[PBEsol on r2SCAN+rVV10 geometries] a free-standing (100) film of 8 cation layers cut from tetragonal (P42/nmc) Hf0.5Zr0.5O2, indexed on a 3.6 × 3.6 × 5.2 Å cell, Hf and Zr in alternate planes, in-plane lattice relaxed, with areas as cut, bare (remark: not checked against measurements; the film left that phase as it relaxed, and what it became depends on the search): surface excess energy per unit area relative to the parent crystal, averaged over both sides = 0.772 J m-2, energy difference E − Em (m: bulk monoclinic P21/c phase) = 330.1 meV per cation, absolute electrostatic potential energy difference between the vacuum regions on either side of the slab = 0.00 eV
[r2SCAN+rVV10 on rev-vdW-DF2 geometries] clean α-Al2O3(0001) surface, ordered monolayer of the carboxylic acid C12H24O2 (R-COOH → RCOO* + H*, R = undecyl, H* on a surface anion) (remark: this kind of calculation missed its lab check): energetically most favorable coverage on a per-molecule basis (out of 2.56, 3.41 and 5.11) = 3.41 molecules/nm²
[rev-vdW-DF2//r2SCAN+rVV10] amorphous TiO2 with 4.1 OH per nm², reaction O-H* + Hf(NO3)4 → O-Hf(NO3)3* + HNO3, 1.46 nm² cell (remark: r2SCAN+rVV10 missed its lab check on barriers; one patch of a glass that a learned potential made): ETS − EIS, with the adsorbed state as initial state (IS) = 0.71 eV, transition-state energy relative to the separated reactants = -0.73 eV
[RPBE] C54 titanium disilicide (Fddd), V_Ti–Ta_Ti pair, in the lowest form on its migration path (remark: a rival form or path lies close; not checked against measurements): P_min, lowest principal value of the elastic dipole tensor Pij (P > 0 for expansion) = -4.0 eV, middle principal value of the elastic dipole tensor Pij (positive = expands the crystal) = -1.5 eV, highest principal component of the elastic dipole tensor, P_max (positive for expansion of the host) = -1.2 eV
[rev-vdW-DF2] CH3CH(CH3)CH(CH3)CH3(a) → CH3CH(CH3)C(CH3)CH3(a) + H(a) on the (110) face of CsCl-prototype RuSi terminated by both Ru and Si (remark: not checked against measurements): ΔrE for separately adsorbed species = 0.70 eV
[rev-vdW-DF2//r2SCAN+rVV10] bare (100) face of TiN, reaction EtOH → C2H5O* + H* (by C-H scission, with the H going to the surface's N; EtOH = ethanol), 1.16 nm² cell (remark: r2SCAN+rVV10 missed its lab check on barriers): ETS − EIS, with the adsorbed state as initial state (IS) = 1.26 eV, transition-state energy relative to the separated reactants = 0.48 eV
[DFT (r2SCAN)] a Si dangling bond (backed by two Si and one Ge) with added F near the interface of HfO2/SiO2 on Si0.75Ge0.25(001) strained to Si, 0.5 Å into the Si0.75Ge0.25 from interface 1, the upper (001) face of Si0.75Ge0.25 against SiO2 (remark: one site in one model; the site was built around H, so may be tight; a lower structure may be missing; not checked against measurements): passivation reaction energy Er (products minus reactants) using F2 molecules as the reference, with the Fermi level halfway between the Si0.75Ge0.25 band edges = -4.95 eV, passivation reaction energy (negative if exothermic) from HF, releasing 1/2 H2 (Fermi level at mid-gap of Si0.75Ge0.25) = -2.13 eV
[transition-state theory on optB88-vdW//r2SCAN+rVV10 (no better than guessing on published processes)] TiN(111), with a full layer of O in the places of the next N, and H on one O in three versus methylated amorphous SiO2 (a model of SiOCH), with 2.8 Si-CH3 and 1.4 OH per nm², initial uptake of bis(ethylcyclopentadienyl)ruthenium after the inhibitor (dimethylamino)trimethylsilane (100 Pa; a layer with a one-molecule gap in each cell wherever it stays, which leaves SiOCH with none), precursor at 10 Pa (remark: r2SCAN+rVV10 missed its lab check on sticking probabilities; first steps on ideal surfaces, not a film's selectivity; one patch of a glass that a learned potential made; the limits are for a further step that takes 1 s or no time; the slab may have a lower form; this approach missed its lab check on selectivity; uptake on SiOCH may be too high; uptake on oxidised TiN is rough): lower bound of log10 of the oxidized-TiN-to-SiOCH uptake-rate ratio at 150 °C = 2.2, upper limit of log10 of the uptake rate on oxidized TiN over that on SiOCH at 150 °C = 18.1
[LAK on r2SCAN geometries] In-Ga-Zn oxide (amorphous, 4:1:1 metal atomic ratio), H atom (neighbours Zn at 1.77 Å (which has 4 O), In at 1.81 Å (5 O); nearest O at 2.45 and 2.52 Å) at interstitial H (charge -1; as H on metal; nearest metals Zn at 1.8 Å, In at 1.8 Å, In at 2.8 Å, Ga at 2.9 Å and In at 3.0 Å) (remark: such values missed their lab check, which had only other elements; a learned potential made the glass; usually not the lowest form at this charge): ²H quadrupole coupling constant C_Q = 0.080 MHz, asymmetry parameter η of the electric field gradient tensor = 0.03
[DFT (r2SCAN)] a-InGaZnO4 (cooling rate 3 K/ps), Zn atom (bonded to 5 O at 1.91 to 2.41 Å), defect-free, quenched sample 8 (remark: such values missed their lab check; a learned potential made the glass): ⁶⁷Zn quadrupolar coupling constant C_Q = 25.9 MHz, asymmetry parameter η of the electric field gradient tensor = 0.72
[DFT (r2SCAN)] ZrO2:(Nb,N) in the polar Pca2₁ phase, 3.12% cation-site Nb and 1.56% anion-site N, stress-free, one quasi-random Zr31NbO63N cell, single domain, axis 1 the long one and 3 along the polarization as counted from fluorite (remark: not checked against measurements): piezoelectric tensor component d33 = -1.7 pm/V, piezoelectric tensor component d31 = -4.6 pm/V, piezoelectric tensor component d32 = -3.2 pm/V, piezoelectric tensor component d15 = -4.3 pm/V, piezoelectric tensor component d24 = 9.2 pm/V, d33,f piezo coefficient of a clamped thin film (c-axis direction) = -3.92 pm/V
[harmonic transition-state theory on r2SCAN+rVV10//rev-vdW-DF2] CH3C(CH2)CH3 ligand detachment from Ir(CH3C(CH2)CH3)(CO)3* to give Ir(CO)3* and CH3C(CH2)CH3* on the Al/Ir termination of IrAl(110) (remark: the same calculation in rev-vdW-DF2 missed its lab check on barriers; no saddle, and the path may rise further): log₁₀ of the forward rate constant kf (s⁻¹) at 200 °C = 11.0, log₁₀ of the forward rate constant kf (s⁻¹) at 300 °C = 11.3, log₁₀ of the forward rate constant kf (s⁻¹) at 400 °C = 11.6, log10 of the reverse reaction rate per site in s⁻¹ at unit coverages and 300 °C = 6.4
[RPBE//rev-vdW-DF2] dissociation of adsorbed SiH2Cl into SiH2* and Cl* on Si-terminated NiSi2(111): reaction barrier measured from the adsorbed reactant = 0.77 eV
[rev-vdW-DF2] bilayer of H-MoSTe (Te-Mo-S from the bottom) on WSe2 in AbA AbA stacking, sites lettered from the bottom, anions in capitals, strained to a common lattice (remark: not checked against measurements; sensitive to the choice of valence shells): relative stacking energy (AbA BcB set to zero) = 66.87 meV per unit cell, interlayer separation measured between the facing planes of atoms = 3.968 Å
[DFT (r2SCAN)] polar orthorhombic (Pca21) ZrO2 with Ce on 3.12% of the cation sites, stress-free, one quasi-random Zr31CeO64 cell, uniform polarization reversal through the tetragonal structure (remark: the same calculation in r2SCAN+rVV10 missed its lab check; real films switch at far lower fields): intrinsic coercive field for forward switching, from the steepest slope of the energy path = 9.5 MV/cm, intrinsic Ec from the steepest slope of the path (backward) = 9.4 MV/cm
[r2SCAN+rVV10] freestanding rutile-type SnO2 (P42/mnm) nanosheet with (101) faces and a thickness of 6 cation layers, with 1 × (O replaced by NH) on each face per 27 Å² cell (remark: not checked against measurements): surface relaxation of the metal-layer spacing d_1,2 compared with the bulk crystal (first layer outermost, mean of both surfaces) = -1.5 %, surface relaxation of the metal-layer spacing d_2,3 compared with the bulk crystal (first layer outermost, mean of both surfaces) = 0.4 %, surface relaxation of the metal-layer spacing d_3,4 compared with the bulk crystal (first layer outermost, mean of both surfaces) = -0.2 %
[r2SCAN+rVV10] non-crystalline MgSiO3, reaction Si-O + HF → Si-F + H-O of one molecule with one Si-O bond, at one 1.65 Å bond picked for a low transition state, with the attacked Si bonded to 4 O, and the leaving O to 1 Si and 2 Mg at angles of 93° and 113° to the bond, in the product (remark: a learned potential made the glass; other bonds change too; the molecule splits at another bond first): Bader charge on the attacked Si atom = 3.23 e, QTAIM charge of the leaving O atom = -1.47 e, Bader charge of the molecule-derived F = -0.90 e, QTAIM charge of the transferred H atom = 0.62 e
[PBEsol (partly with r2SCAN force constants) + T-matrix and Boltzmann transport] 3C-SiC (F-43m), Ag on Si's site, neutral, 3 unpaired electrons, 1e20 defects/cm³ (remark: the same calculation in r2SCAN missed its lab check; leaves out scattering by the defect's spin or reorientation; from a small supercell, whose images affect the defect strongly): ⟨τph-def⁻¹⟩ at 2 THz (mass difference only) = 0.79 ns⁻¹, ⟨τph-def⁻¹⟩ at 3 THz (mass difference only) = 6.3 ns⁻¹, ⟨τph-def⁻¹⟩ at 4 THz (mass difference only) = 45 ns⁻¹, ⟨τph-def⁻¹⟩ at 6 THz (mass difference only) = 270 ns⁻¹, ⟨τph-def⁻¹⟩ at 8 THz (mass difference only) = 78 ns⁻¹, ⟨τph-def⁻¹⟩ at 12 THz (mass difference only) = 60 ns⁻¹
[r2SCAN+rVV10] rutile-phase TiO2 containing 1 Nd and 1 Ta in place of Ti atoms per 8 formula units, lowest arrangement found, stress-free, space group P1 (remark: not checked against measurements; functionals give different forms of the rutile cell): mean bond distance around Ti = 1.928 Å, d_min of Ti bonds = 1.799 Å, effective coordination number (ECN) of titanium = 5.1, largest titanium shift from the ideal position = 0.36 Å, mean bond distance around Nd = 2.292 Å, d_min of Nd bonds = 2.232 Å
[hybrid DFT (HSE06)] F on O's site in amorphous In-Ga-Zn oxide (In:Ga:Zn = 3:1:2), at an O site originally bonded to Zn at 1.98 Å, Ga at 2.01 Å, In at 2.08 Å, In at 2.18 Å (remark: a learned potential made the glass; not checked against measurements; one site in one model; may include the glass's own relaxation): transition level (+/-) below Ec = -0.52 eV
[r2SCAN+rVV10] isolated Co atom on substrate-free 1H-WS2 single layer with two side-by-side through-thickness S divacancies, where it lands, in a periodic sheet of 77 atoms: HOMO energy relative to the vacuum level on the atom's side = -5.23 eV, lowest unoccupied molecular orbital (LUMO) energy with respect to the vacuum on the atom's side of the sheet = -4.78 eV
[PBEsol on HSE06 geometries] alpha-quartz silica, Cu_i–Al_Si pair, charge +1, spin 1/2, about C1 symmetry, nucleus: Al with 4 O at 1.67 to 1.81 Å, part of the defect, 2.73 Å from the atom with the most spin (remark: the sign means little, as η is near 1): quadrupole coupling constant CQ(²⁷Al) = -14.1 MHz
[detailed balance with unit sticking on RPBE//rev-vdW-DF2] C6H6 adsorbed on the Mo (111) facet (remark: the same calculation in rev-vdW-DF2 missed its lab check on binding energies): log10 of the desorption rate constant in s⁻¹ at 200 °C = 11.5, log10 of the desorption rate constant in s⁻¹ at 300 °C = 12.4, log10 of the desorption rate constant in s⁻¹ at 400 °C = 13.0
[rev-vdW-DF2] reaction O2* → 2 O* on Ru(0001) precovered with 1.3 chd per nm², 1.59 nm² cell, chd: 1,3-cyclohexadiene (remark: this method missed its lab check on clean surfaces' barriers; an adsorbed state may be short-lived; the search may have missed a lower arrangement of the layer; the saddle is mainly another motion than the bond's breaking): reaction barrier measured from the adsorbed reactant = 0.01 eV
[PBE0-D3(BJ)] gas-phase reaction Te(vinyl)Cl → TeCl + vinyl (remark: not checked against measurements; spin-orbit coupling is treated only roughly): BDE_298 = 253.8 kJ/mol, entropy of reaction, ΔS_rxn (T = 298 K, P = 1 bar) = 158 J/(mol K)
[r2SCAN+rVV10//rev-vdW-DF2] the reaction CH2CH* → CH2C* + H* on Si-terminated Mo3Si(110) (remark: the same calculation in rev-vdW-DF2 missed its lab check): reaction barrier measured from the adsorbed reactant = 0.74 eV
[RPBE//rev-vdW-DF2] the reaction SiCl2OC(CH3)(CHC(CH3)(O))* → acac* + SiCl2* on Si-terminated PtSi(011) (axes b < a < c), acac: acetylacetonate (remark: not checked against measurements): ΔrE for separately adsorbed species = 0.66 eV
[TASK] interstitial H near the interface of SiO2 on the polar faces of 4H-SiC, 0.3 Å into the amorphous SiO2 from interface 2, the C face, (000-1), of 4H-SiC against SiO2, bonded to 1 C + 1 Si at charge +1, bonded to 1 Si at charge -1 (remark: one site in one model; the same calculation in HSE06 missed its lab check): (+1/0) charge transition level above the VBM of 4H-SiC = 1.36 eV
[hybrid DFT (HSE06)] wurtzite GaN with Sc on 33.3% of the cation sites, stress-free, one quasi-random Ga32Sc16N48 cell, single domain (remark: the same calculation in r2SCAN+rVV10 missed its lab check): piezoelectric tensor component d33 = 11.5 pm/V, piezoelectric tensor component d31 = -4.5 pm/V, piezoelectric tensor component d15 = -2.9 pm/V, d33,f piezo coefficient of a clamped thin film (c-axis direction) = 6.92 pm/V
[LAK on r2SCAN geometries] amorphous In-Ga oxide (In:Ga = 1:2), O atom (bonded to 2 In and 2 Ga; 3.08 Å from the defect) at an O vacancy (charge 0; the missing O was bonded to 2 In and 1 Ga; nearest metals Ga at 1.6 Å, In at 1.9 Å, In at 2.4 Å, Ga at 3.0 Å and Ga at 3.4 Å) (remark: such values missed their lab check; a learned potential made the glass): ¹⁷O quadrupolar coupling constant C_Q = -1.97 MHz
[scalar-relativistic LDA] isolated neutral Cu–Ge atom pair, lowest electronic state found, head-on collision, by centre-of-mass energy (remark: not checked against measurements): apsis of the collision at 1000 eV = 0.561 Å, apsis of the collision at 3000 eV = 0.3921 Å
[transition-state theory on rev-vdW-DF2//r2SCAN+rVV10] pristine Cu(111), tricarbonyl(2,3-dimethylbutadiene)ruthenium adsorbed on a full inhibitor layer of acetic acid (bound by AcOH → C2H3O2* + ½ H2; 6.7 per nm²), 1.48 nm² cell, gas at 10 Pa (remark: not checked against measurements; with estimated vibrations): base-10 logarithm of the equilibrium fractional coverage of the intact adsorbate at 250 °C, without reactions = -11.8